## RbSbTe2 (R3m), (11-20) face, 4.4 Å film
PBEsol results
surface energy γ: 0.19 J/m²